- one niobium atom incorporated on the nickel sublattice of NiAl at 4.2 Å below the Al/Ni-terminated (110) face: RPBE on rescaled rev-vdW-DF2 geometries (remark: the same calculation in rev-vdW-DF2 missed its lab check on pure metals) energy to replace one nickel atom with niobium, using solid niobium and ferromagnetic solid nickel as reservoirs 2.12 eV
- one niobium atom incorporated on the titanium sublattice of TiSi at 0.4 Å below the Si/Ti-terminated (210) face, axes b < c < a: r²SCAN+rVV10 on rescaled rev-vdW-DF2 geometries (remark: the same calculation in rev-vdW-DF2 missed its lab check on pure metals) substitution energy of Nb for Ti relative to bulk Nb and bulk Ti 0.35 eV, segregation energy E_seg with respect to the same type of site at a depth of 5.1 Å (negative if this site is favoured) 0.14 eV
- Ru(10-11) with one Ru atom 0.3 Å below the surface replaced by Cu: RPBE on rescaled rev-vdW-DF2 geometries (remark: the same calculation in rev-vdW-DF2 missed its lab check on pure metals) substitution energy of Cu for Ru relative to bulk Cu and bulk Ru -0.01 eV, segregation energy E_seg with respect to the same type of site at a depth of 4.4 Å (negative if this site is favoured) -0.85 eV
- C49-TiSi2(021), Si-terminated, with one top-plane Si replaced by Sn, axes a < c < b: rev-vdW-DF2 (remark: this method missed its lab check on pure metals; the real surface would probably be partly covered by its own adatoms) substitution energy E_sub (Sn from solid α-Sn, Si to solid Si) -0.30 eV, segregation energy E_seg with respect to the same type of site at a depth of 5.4 Å (negative if this site is favoured) -1.79 eV
- Pt in place of one N atom 4.3 Å below the TiN(100) surface: BEEF-vdW on rescaled rev-vdW-DF2 geometries (remark: the same calculation in rev-vdW-DF2 missed its lab check on pure metals) ΔE_sub for Pt replacing N, bulk Pt and gas-phase NH3 − 3/2 H2 references 6.09 eV
- Sc_Mo defect 4.6 Å beneath the Si-terminated hexagonal MoSi2(10-11) surface: RPBE on rescaled rev-vdW-DF2 geometries (remark: the same calculation in rev-vdW-DF2 missed its lab check on pure metals) substitution energy of Sc for Mo relative to bulk Sc and bulk Mo 0.64 eV
- Al/Ru-terminated RuAl(110) with one outermost Al atom replaced by Sb: rev-vdW-DF2 (remark: this method missed its lab check on pure metals) ΔE_sub (Sb from SbH3(g) − 3/2 H2(g), Al to Al(s)) -1.74 eV, segregation energy E_seg with respect to the same type of site at a depth of 4.2 Å (negative if this site is favoured) -1.38 eV